Relaxed structures from a DFT study of interstitial Cu at the Cd core of the 30° Shockley partial in CdTe (F-43m)

They can include metastable forms and reference structures, such as a clean host or a free molecule. Learned potentials proposed many of the starting structures, and made any amorphous part.

The defect in the dipole's cell (Cd288CuTe288, charge +1), relaxed in r2SCAN:
577
Lattice="24.8616 -22.7179 1.0841 23.4425 22.7179 -1.3517 0 0 18.5481" pbc="T T T"
Cd 33.176 11.882 -0.665
Cd 17.081 11.752 -0.552
Te 17.121 14.616 -0.552
Te 19.812 7.056 -0.485
Cd 30.533 8.068 -0.533
Te 22.479 10.844 -0.483
Te 30.521 10.887 -0.54
Cd 25.151 11.802 -0.48
Te 25.174 14.639 -0.458
Cd 19.813 15.55 -0.473
Cd 27.849 15.614 -0.496
Cd 27.941 4.256 -0.367
Te 27.886 7.087 -0.444
Cd 22.483 8 -0.441
Te 19.881 18.402 -0.394
Te 27.899 18.444 -0.415
Cd 22.578 19.37 -0.372
Te 30.876 -0.516 -0.133
Cd 17.446 0.376 -0.053
Cd 25.51 0.464 -0.137
Cd 33.485 0.501 -0.142
Te 20.355 -4.251 0.128
Cd 31.098 -3.36 0.109
Cd 23.013 -3.313 0.062
Te 36.621 -4.217 0.201
Te 17.768 -8.035 0.344
Cd 36.598 -7.108 0.323
Cd 15.046 -3.242 0.346
Cd 12.42 -7.068 0.613
Cd 39.332 -3.397 0.601
Te 9.741 -8.029 0.735
Te 12.401 -4.277 0.692
Cd 7.137 -3.277 0.853
Te 39.594 -0.513 0.897
Te 47.593 -0.503 0.854
Cd 44.95 0.463 0.911
Te 7.236 -0.448 0.967
Cd 4.602 0.502 1.089
Te 4.872 3.335 1.325
Cd 7.596 4.255 1.338
Cd 39.963 4.374 1.307
Te 7.652 7.108 1.442
Te 39.939 7.175 1.385
Cd 37.239 0.748 1.561
Te 13.115 3.177 1.618
Te 37.259 3.506 1.628
Cd 10.37 7.977 1.556
Cd 34.559 8.148 1.607
Te 34.54 10.947 1.642
Cd 13.066 11.78 1.644
Te 15.758 7.034 1.737
Cd 15.771 4.166 1.786
Cd 31.922 4.271 1.826
Te 31.931 7.095 1.763
Cd 18.435 7.972 1.823
Te 18.44 10.831 1.774
Te 26.509 10.863 1.839
Cd 21.118 11.774 1.829
Cd 29.174 11.835 1.785
Te 21.154 14.622 1.846
Te 29.185 14.659 1.815
Te 21.26 3.299 1.937
Te 23.864 7.078 1.884
Cd 26.526 8.031 1.874
Cd 23.835 15.583 1.861
Te 23.896 18.423 1.941
Cd 26.582 19.403 1.909
Cd 13.59 0.306 1.985
Te 29.302 3.285 1.956
Cd 23.918 4.239 1.965
Te 26.869 -0.495 2.191
Te 34.874 -0.514 2.186
Cd 21.505 0.472 2.176
Cd 29.512 0.455 2.165
Te 18.87 -0.486 2.261
Cd 24.41 -18.445 2.436
Te 24.379 -4.258 2.384
Te 32.494 -4.271 2.442
Cd 27.046 -3.331 2.374
Te 21.721 -19.426 2.503
Te 24.475 -15.609 2.523
Cd 27.164 -14.658 2.499
Te 27.175 -11.815 2.525
Cd 29.864 -10.89 2.542
Te 21.783 -8.028 2.542
Te 29.849 -8.038 2.497
Cd 24.455 -7.092 2.485
Cd 35.185 -3.391 2.483
Cd 19.008 -3.307 2.453
Cd 19.19 -14.613 2.611
Te 35.242 -11.869 2.625
Cd 21.83 -10.853 2.566
Cd 32.537 -7.139 2.552
Te 16.372 -4.285 2.628
Te 19.15 -11.8 2.662
Te 37.943 -8.058 2.657
Cd 16.427 -7.091 2.67
Cd 13.782 -10.839 2.837
Cd 40.642 -7.167 2.848
Te 13.758 -8.036 2.913
Te 40.701 -4.296 2.918
Cd 43.418 -3.377 3.011
Cd 11.125 -3.276 3.039
Cd 8.411 -7.07 3.06
Te 8.441 -4.256 3.152
Te 43.602 -0.526 3.219
Cd 40.995 0.5 3.213
Te 11.188 -0.475 3.335
Cd 8.58 0.538 3.268
Te 3.269 -0.475 3.4
Cd 0.624 0.48 3.449
Te 41.199 3.305 3.601
Te 8.949 3.346 3.664
Cd 38.608 8.134 3.702
Cd 11.719 4.176 3.867
Cd 35.861 4.412 3.947
Te 11.698 7.045 3.898
Te 35.919 7.206 3.918
Cd 30.515 8.087 3.987
Te 14.404 10.827 3.976
Cd 33.191 11.888 3.962
Te 17.208 3.28 4.148
Te 33.293 3.302 4.148
Cd 14.394 7.95 4.051
Te 30.534 10.888 4.108
Cd 17.087 11.758 4.089
Cd 25.145 11.81 4.148
Te 17.123 14.621 4.087
Cd 27.848 15.619 4.134
Cd 19.873 4.221 4.245
Te 19.814 7.068 4.155
Te 27.899 7.082 4.202
Cd 22.484 8.007 4.192
Te 22.475 10.849 4.152
Te 25.172 14.645 4.176
Cd 19.815 15.551 4.166
Te 19.882 18.403 4.245
Te 27.898 18.448 4.216
Te 25.293 3.294 4.296
Cd 27.935 4.247 4.255
Cd 22.578 19.37 4.267
Te 14.903 -0.506 4.495
Te 22.87 -0.483 4.504
Te 30.871 -0.514 4.502
Cd 25.515 0.464 4.497
Cd 33.481 0.491 4.481
Cd 17.521 0.472 4.583
Cd 28.413 -18.442 4.733
Te 28.419 -4.265 4.705
Cd 31.096 -3.36 4.742
Cd 23.023 -3.313 4.7
Te 25.713 -19.404 4.751
Cd 20.446 -18.438 4.829
Te 28.489 -15.598 4.817
Cd 23.164 -14.647 4.847
Cd 25.834 -10.873 4.843
Te 25.805 -8.034 4.808
Cd 28.484 -7.112 4.808
Te 20.369 -4.26 4.771
Te 36.62 -4.212 4.841
Te 20.479 -15.611 4.921
Cd 31.191 -14.673 4.85
Te 23.152 -11.815 4.884
Te 31.211 -11.818 4.864
Cd 33.913 -10.923 4.944
Te 33.913 -8.047 4.881
Cd 20.437 -7.082 4.865
Cd 15.028 -3.281 4.945
Cd 17.816 -10.853 4.989
Te 17.773 -8.042 4.984
Cd 36.596 -7.106 4.96
Te 15.128 -11.784 5.145
Cd 12.423 -7.079 5.248
Cd 39.335 -3.405 5.238
Te 9.739 -8.025 5.373
Te 12.396 -4.28 5.352
Cd 7.139 -3.282 5.481
Te 39.614 -0.52 5.535
Te 47.59 -0.503 5.493
Cd 44.948 0.464 5.549
Te 7.251 -0.451 5.592
Cd 4.615 0.503 5.724
Cd 12.497 0.302 5.833
Cd 39.991 4.352 5.94
Te 4.883 3.334 5.962
Cd 7.612 4.25 5.996
Te 39.946 7.155 5.995
Te 7.658 7.104 6.088
Cd 37.262 0.734 6.19
Te 13.033 3.168 6.186
Te 37.275 3.496 6.242
Cd 10.38 7.958 6.238
Cd 34.579 8.191 6.2
Te 34.531 10.966 6.292
Cd 13.062 11.786 6.282
Cd 15.741 4.072 6.443
Cd 31.865 4.238 6.391
Te 15.736 6.97 6.378
Te 18.432 10.811 6.412
Cd 29.153 11.84 6.422
Te 29.177 14.661 6.446
Te 23.86 7.077 6.514
Te 31.897 7.121 6.471
Cd 18.403 7.947 6.463
Cd 26.513 8.044 6.508
Te 26.494 10.87 6.47
Cd 21.109 11.763 6.468
Te 21.151 14.614 6.484
Cd 23.832 15.579 6.499
Cd 26.585 19.401 6.546
Te 21.268 3.297 6.58
Te 29.268 3.286 6.601
Cd 23.925 4.239 6.608
Te 23.898 18.42 6.579
Te 26.869 -0.493 6.831
Te 34.882 -0.498 6.814
Cd 21.514 0.468 6.81
Cd 29.513 0.454 6.802
Te 18.88 -0.481 6.892
Te 24.382 -4.257 7.026
Cd 27.048 -3.33 7.014
Te 21.718 -19.425 7.143
Cd 24.407 -18.444 7.074
Cd 27.16 -14.655 7.136
Te 29.85 -8.031 7.133
Cd 24.454 -7.092 7.125
Te 32.493 -4.257 7.08
Cd 35.186 -3.39 7.127
Cd 18.991 -3.307 7.073
Te 24.471 -15.608 7.162
Cd 19.202 -14.614 7.248
Te 27.175 -11.812 7.161
Cd 21.826 -10.854 7.207
Cd 29.863 -10.884 7.177
Te 21.782 -8.029 7.185
Cd 32.537 -7.128 7.186
Te 35.245 -11.881 7.273
Te 19.144 -11.803 7.305
Te 37.943 -8.054 7.294
Cd 16.426 -7.076 7.299
Te 16.357 -4.276 7.26
Cd 13.783 -10.835 7.467
Cd 40.643 -7.167 7.487
Te 13.758 -8.035 7.554
Te 40.701 -4.296 7.558
Cd 43.418 -3.377 7.649
Cd 8.405 -7.071 7.702
Cd 11.084 -3.215 7.668
Te 8.425 -4.261 7.791
Cu 33.744 5.864 7.832
Te 43.604 -0.526 7.86
Cd 8.648 0.43 7.907
Cd 40.999 0.5 7.862
Te 3.274 -0.477 8.031
Cd 0.628 0.479 8.084
Te 11.235 -0.487 8.162
Te 8.931 3.283 8.312
Te 41.197 3.307 8.252
Cd 38.693 8.129 8.32
Cd 11.703 4.034 8.525
Cd 35.972 4.328 8.612
Te 11.708 6.951 8.551
Te 35.871 7.198 8.605
Te 14.399 10.815 8.608
Cd 33.166 11.887 8.629
Cd 14.377 7.938 8.674
Te 30.51 10.898 8.735
Cd 17.083 11.751 8.723
Te 17.122 14.616 8.724
Te 17.196 3.228 8.793
Te 33.262 3.396 8.81
Te 19.809 7.055 8.786
Te 27.866 7.087 8.83
Cd 22.479 8 8.827
Cd 30.492 8.09 8.814
Te 22.473 10.843 8.788
Cd 25.142 11.807 8.794
Te 25.171 14.642 8.814
Cd 19.814 15.549 8.803
Cd 27.847 15.617 8.773
Te 25.294 3.292 8.939
Cd 19.845 4.204 8.874
Cd 27.932 4.26 8.932
Te 19.882 18.402 8.882
Te 27.897 18.446 8.856
Cd 22.578 19.37 8.903
Te 14.864 -0.557 8.962
Te 22.864 -0.485 9.146
Te 30.891 -0.469 9.145
Cd 25.51 0.462 9.14
Cd 33.521 0.475 9.121
Cd 17.446 0.374 9.221
Te 28.433 -4.249 9.343
Cd 23.01 -3.317 9.336
Te 25.714 -19.405 9.387
Cd 28.413 -18.444 9.364
Te 25.813 -8.028 9.444
Cd 28.492 -7.1 9.446
Te 20.353 -4.257 9.402
Cd 31.107 -3.328 9.384
Cd 20.447 -18.436 9.471
Te 28.486 -15.599 9.451
Cd 31.184 -14.667 9.483
Cd 23.159 -14.647 9.487
Te 23.156 -11.815 9.52
Te 31.21 -11.813 9.499
Cd 25.838 -10.869 9.48
Te 33.912 -8.036 9.514
Cd 20.425 -7.08 9.503
Te 36.622 -4.209 9.479
Te 20.47 -15.61 9.566
Cd 17.794 -10.859 9.628
Cd 33.907 -10.906 9.574
Te 17.76 -8.046 9.617
Cd 36.599 -7.104 9.599
Cd 15.046 -3.244 9.62
Te 15.099 -11.801 9.786
Cd 12.419 -7.07 9.89
Cd 39.337 -3.4 9.878
Te 9.737 -8.027 10.01
Te 12.4 -4.28 9.966
Cd 7.136 -3.278 10.126
Te 47.594 -0.503 10.129
Te 39.609 -0.515 10.175
Te 7.236 -0.448 10.241
Cd 44.952 0.464 10.189
Cd 4.602 0.502 10.363
Te 4.873 3.334 10.599
Cd 7.596 4.255 10.612
Cd 39.982 4.367 10.584
Te 7.653 7.108 10.716
Te 39.907 7.169 10.668
Cd 37.257 0.737 10.841
Cd 10.371 7.977 10.83
Te 13.115 3.177 10.892
Te 37.273 3.5 10.944
Te 34.529 10.95 10.928
Cd 13.067 11.78 10.917
Te 15.759 7.033 11.011
Cd 34.501 8.156 10.967
Te 18.441 10.83 11.049
Cd 15.772 4.166 11.059
Te 31.877 7.127 11.096
Cd 18.436 7.971 11.097
Te 26.497 10.868 11.11
Cd 21.119 11.772 11.106
Cd 29.158 11.847 11.064
Te 21.155 14.621 11.122
Te 29.179 14.669 11.086
Cd 23.836 15.582 11.137
Te 21.259 3.297 11.211
Te 29.293 3.29 11.246
Cd 23.917 4.237 11.246
Cd 31.896 4.312 11.182
Te 23.848 7.076 11.155
Cd 26.505 8.038 11.153
Te 23.897 18.422 11.216
Cd 26.583 19.402 11.183
Cd 13.589 0.305 11.258
Te 18.869 -0.489 11.534
Te 26.873 -0.493 11.465
Te 34.876 -0.49 11.473
Cd 21.503 0.469 11.451
Cd 29.514 0.463 11.463
Cd 24.409 -18.445 11.712
Te 24.381 -4.258 11.658
Te 32.494 -4.259 11.714
Cd 19.007 -3.31 11.727
Cd 27.047 -3.33 11.651
Te 21.72 -19.425 11.782
Te 24.472 -15.609 11.798
Cd 27.162 -14.657 11.774
Te 27.176 -11.813 11.798
Cd 21.822 -10.856 11.839
Cd 29.864 -10.885 11.815
Te 21.781 -8.031 11.816
Te 29.851 -8.032 11.77
Cd 24.453 -7.093 11.759
Cd 32.538 -7.13 11.825
Cd 35.183 -3.381 11.76
Cd 19.169 -14.618 11.888
Te 35.243 -11.869 11.897
Te 19.139 -11.804 11.936
Te 37.945 -8.058 11.93
Cd 16.425 -7.094 11.946
Te 16.371 -4.289 11.902
Cd 13.774 -10.846 12.135
Cd 40.644 -7.167 12.124
Te 13.755 -8.043 12.187
Te 40.701 -4.296 12.196
Cd 8.408 -7.068 12.339
Cd 43.418 -3.377 12.287
Cd 11.125 -3.277 12.314
Te 8.44 -4.255 12.426
Te 43.601 -0.525 12.496
Cd 8.58 0.538 12.541
Cd 40.997 0.506 12.504
Te 11.188 -0.475 12.609
Te 3.27 -0.476 12.674
Cd 0.625 0.479 12.724
Te 8.949 3.346 12.938
Te 41.192 3.312 12.892
Cd 38.593 8.131 13.014
Cd 11.719 4.176 13.141
Te 11.7 7.045 13.172
Te 35.907 7.213 13.224
Cd 35.841 4.423 13.263
Cd 14.396 7.949 13.326
Te 14.406 10.826 13.25
Cd 33.173 11.887 13.261
Te 17.207 3.28 13.422
Te 19.812 7.067 13.43
Cd 30.509 8.084 13.426
Te 22.476 10.848 13.428
Te 30.515 10.899 13.372
Cd 17.089 11.757 13.365
Cd 25.147 11.807 13.433
Te 17.125 14.62 13.362
Cd 19.817 15.551 13.442
Cd 27.848 15.619 13.414
Te 33.28 3.313 13.463
Cd 19.872 4.22 13.52
Te 27.872 7.088 13.467
Cd 22.482 8.006 13.472
Te 25.173 14.643 13.452
Te 19.883 18.403 13.521
Te 27.899 18.448 13.491
Cd 22.579 19.369 13.542
Te 25.294 3.294 13.574
Cd 27.936 4.258 13.562
Te 14.903 -0.507 13.768
Te 22.87 -0.484 13.777
Te 30.873 -0.514 13.785
Cd 25.515 0.465 13.774
Cd 33.479 0.505 13.789
Cd 17.52 0.471 13.856
Te 25.714 -19.405 14.026
Cd 28.413 -18.443 14.006
Te 20.368 -4.261 14.045
Te 28.419 -4.266 13.98
Cd 31.096 -3.36 14.023
Cd 23.022 -3.313 13.974
Cd 20.442 -18.436 14.108
Te 28.489 -15.599 14.089
Cd 31.191 -14.674 14.123
Cd 23.152 -14.648 14.119
Te 31.211 -11.818 14.136
Cd 25.832 -10.874 14.115
Te 25.804 -8.035 14.08
Cd 20.436 -7.083 14.14
Cd 28.483 -7.112 14.083
Te 36.621 -4.213 14.11
Te 20.465 -15.609 14.194
Te 23.15 -11.816 14.154
Cd 33.913 -10.923 14.216
Te 33.913 -8.048 14.15
Cd 36.597 -7.106 14.231
Cd 15.028 -3.282 14.219
Cd 17.814 -10.853 14.268
Te 17.772 -8.042 14.259
Te 15.128 -11.785 14.431
Cd 12.422 -7.082 14.525
Cd 39.333 -3.395 14.513
Te 9.738 -8.024 14.648
Te 12.397 -4.282 14.626
Cd 7.14 -3.282 14.756
Te 39.595 -0.511 14.81
Te 47.589 -0.503 14.768
Cd 44.948 0.464 14.826
Te 7.252 -0.45 14.866
Cd 4.615 0.502 14.998
Cd 12.498 0.302 15.106
Te 4.883 3.334 15.235
Cd 39.962 4.375 15.224
Cd 7.612 4.249 15.269
Te 39.937 7.175 15.304
Te 7.658 7.104 15.361
Cd 37.239 0.749 15.473
Te 13.034 3.168 15.46
Te 37.258 3.506 15.544
Cd 10.38 7.957 15.512
Cd 34.533 8.143 15.549
Te 34.535 10.946 15.559
Cd 13.061 11.785 15.555
Cd 15.741 4.073 15.717
Te 15.737 6.97 15.653
Te 31.902 7.114 15.705
Cd 18.405 7.946 15.74
Te 18.433 10.81 15.688
Te 26.502 10.865 15.748
Cd 21.112 11.762 15.746
Cd 29.164 11.842 15.7
Te 29.178 14.664 15.725
Cd 31.921 4.294 15.772
Te 23.856 7.077 15.794
Cd 26.515 8.034 15.788
Te 21.153 14.613 15.76
Cd 23.834 15.577 15.776
Cd 26.587 19.399 15.822
Te 21.267 3.297 15.854
Te 29.303 3.289 15.876
Cd 23.924 4.239 15.883
Te 23.899 18.418 15.854
Te 26.868 -0.494 16.104
Te 34.875 -0.512 16.103
Cd 21.514 0.468 16.083
Cd 29.511 0.461 16.089
Te 18.88 -0.48 16.166
Cd 24.405 -18.445 16.348
Te 24.381 -4.257 16.3
Cd 18.991 -3.306 16.347
Cd 27.047 -3.33 16.29
Te 21.717 -19.425 16.418
Te 24.468 -15.608 16.431
Cd 27.158 -14.657 16.407
Te 27.173 -11.815 16.433
Cd 29.861 -10.889 16.449
Te 29.849 -8.037 16.406
Cd 24.455 -7.091 16.398
Te 32.494 -4.27 16.352
Cd 35.185 -3.389 16.395
Cd 19.188 -14.615 16.528
Te 35.244 -11.882 16.546
Cd 21.829 -10.853 16.48
Te 21.783 -8.028 16.459
Cd 32.536 -7.136 16.457
Te 16.357 -4.274 16.533
Te 19.151 -11.801 16.578
Te 37.943 -8.055 16.566
Cd 16.425 -7.075 16.575
Cd 13.776 -10.838 16.761
Te 13.759 -8.035 16.827
Cd 40.641 -7.165 16.76
Te 40.699 -4.294 16.83
Cd 43.415 -3.374 16.922
Cd 11.085 -3.215 16.942
Cd 8.405 -7.07 16.978
Te 8.426 -4.259 17.065
Te 43.595 -0.523 17.132
Cd 40.989 0.507 17.134
Cd 8.648 0.43 17.181
Te 3.275 -0.478 17.305
Te 11.236 -0.486 17.435
Cd 0.629 0.479 17.357
Te 41.189 3.312 17.523
Te 8.931 3.283 17.586
Cd 38.603 8.126 17.631
Cd 11.703 4.034 17.799
Te 11.707 6.951 17.825
Te 35.916 7.209 17.839
Cd 35.86 4.414 17.872
Cd 14.376 7.938 17.949
Te 14.398 10.816 17.882
Te 17.196 3.229 18.067
Te 33.293 3.307 18.081
Cd 19.845 4.205 18.148
Te 14.864 -0.555 18.236
Te 25.298 3.294 18.211
Te 22.864 -0.482 18.42
Cd 28.414 -18.444 18.638
Te 28.421 -4.267 18.616
Te 25.714 -19.405 18.659
Cd 20.437 -18.438 18.744
Te 28.484 -15.6 18.723
Te 25.808 -8.035 18.718
Cd 28.486 -7.114 18.719
Te 20.477 -15.611 18.835
Cd 31.183 -14.669 18.756
Cd 23.162 -14.649 18.758
Te 23.156 -11.817 18.794
Te 31.208 -11.815 18.772
Cd 25.838 -10.874 18.754
Cd 33.906 -10.91 18.847
Te 33.911 -8.041 18.788
Cd 20.432 -7.073 18.777
Cd 17.811 -10.847 18.901
Te 15.129 -11.786 19.06
